First-principles data

gas-phase reaction LaCp2(NHtBu) → LaCp2 + NHtBu by r²SCAN-D4//PBE0-D3(BJ) (remark: not checked against measurements) => bond dissociation enthalpy, ΔH_298 343.5 kJ/mol
regular Si-Si bond near the SiO₂/Si(001) interface, 0.2 Å into the amorphous SiO2 from interface 2, at a site bonded to 1 O + 3 Si, Fermi level at the VBM of Si by HSE (remark: one site in one model; not checked against measurements) => charge-state 0 formation energy measured from the as-built neutral site 0.00 eV
amorphous HfO₂ with 6.7 OH/nm², reaction O-HfCl3* + H2O → O-HfCl2(OH)* + HCl (co-reactant's ligand exchange; following O-H* + HfCl4 → O-HfCl3* + HCl; the grafted Hf is bonded to one O and one OH of the surface), 1.19 nm² cell by HSE06-D3(BJ)//r²SCAN+rVV10 (remark: not checked against measurements; one patch of a glass that a learned potential made) => precursor-state adsorption energy before reaction (negative = bound) -0.85 eV, reaction energy ΔE, separated reactants → separated products 0.47 eV, E(separated products, best site found) − E(separated reactants) 0.11 eV, ΔE_rxn from the separated reactants to the adsorbed products, prior to desorption 0.00 eV, ΔE_des of the gaseous product 0.48 eV
CH₂C(C)CHC* dissociation into CH₂CCHC* and C* on Ru(0001) with 9.8 preadsorbed O atoms per nm², 1.02 nm² cell by rev-vdW-DF2 (remark: this method missed its lab check on clean surfaces' barriers; the barrier may be too high, as the path starts above the reactants' lowest state) => transition-state energy relative to that on the clean surface, both referenced to the gas phase 2.48 eV
gas-phase dissociative electron attachment e⁻ + AsH2(NEtMe) → AsH(NEtMe) + H⁻ by CCSD(T)//ωB97X-D3(BJ) (remark: not checked against measurements) => thermochemical threshold at 0 K 2.12 eV
InGaZnO4 (R3m) with Ti on 4% of the Ga sites (4.9×10²⁰ cm⁻³), crystal with Ga and Zn in separate layers, periodic array of neutral dopants, at the undoped r2SCAN lattice, no spin-orbit coupling by LAK on r²SCAN geometries (remark: not checked against measurements) => penetration of the Fermi level into the conduction band 0.746 eV
otherwise hydrogen-covered silicon (110) surface, reaction AlCl3(g) → AlCl2* + Cl* (dissociative adsorption) at two bonded surface atoms (bare Si and bare Si), 1.25 nm² cell by transition-state theory on HSE06-D3(BJ)//r²SCAN+rVV10 (remark: r2SCAN+rVV10 missed its lab check on barriers; a higher saddle may lie on the way; the saddle covers only a later part of the step) => log10(k/s⁻¹) from the start of the reaction path at 1000 °C 12.5
gas-phase reaction Pd(hfac)2 + HF → PdF(hfac) + Hhfac, hfac: hexafluoroacetylacetonato by ωB97M(2)//PBE0-D3(BJ) (remark: not checked against measurements; the saddle lies below the separated products; the barrier from the reactants' complex may be much higher) => apparent enthalpy barrier of the single step at 298 K, relative to infinitely separated reactants 73.9 kJ/mol
solid Cd2(S2CNEt2)4, molecular crystal, space group P21/c, 2 formula units per primitive cell by r²SCAN+rVV10//rev-vdW-DF2 (remark: the same calculation in rev-vdW-DF2 missed its lab check on differences between like compounds; melting and decomposition are ignored) => decimal logarithm of the saturated vapour pressure in Pa at 25 °C -11.5, decimal logarithm of the saturated vapour pressure in Pa at 200 °C -0.5, decimal logarithm of the saturated vapour pressure in Pa at 250 °C 1.3, decimal logarithm of the saturated vapour pressure in Pa at 300 °C 2.7, solid–vapour equilibrium temperature at 1 Torr 551 K
HfZrO₄ in P1̄, Fe in an interstitial position, an ordered alloy by r²SCAN with HSE06 band edges (remark: a lower state may be missing; less sure for a partly filled d or f shell; the host's gap may be too narrow) => (3+/2+) defect level above the top of the valence band 2.11 eV, (3+/2+) defect level below the bottom of the conduction band 3.27 eV, (2+/+) defect level above the top of the valence band 3.19 eV, (2+/+) defect level below the bottom of the conduction band 2.19 eV, (+/0) defect level above the top of the valence band 4.19 eV, (+/0) defect level below the bottom of the conduction band 1.19 eV
[Au(CH₄N₂S)(H₂O)]+ (solvent: water), linear, singlet, ligand bound by 1 S; ligand, in any protonation state: thiourea by B3LYP-D4/C-PCM with no outer waters => bond distance d(O–H) for the H with the most positive atomic charge 0.974 angstrom, zero-point energy 229.2 kJ/mol, ligancy of Au 2
a Si vacancy near the interface of SiO2 on Si0.75Ge0.25(110) strained to Si, 4.5 Å into the Si0.75Ge0.25 from interface 2, at a site bonded to 1 Ge + 3 Si, Fermi level at the VBM of Si0.75Ge0.25, against Si by HSE (remark: one site in one model; a broken-symmetry spin state; not checked against measurements) => formation energy, charge state 0 3.61 eV